Simulation summary

Within rVV10, Pb2OSe [P-4m2] is found to have a lowest optical phonon at the zone centre (negative if imaginary) of -152.7 cm⁻¹.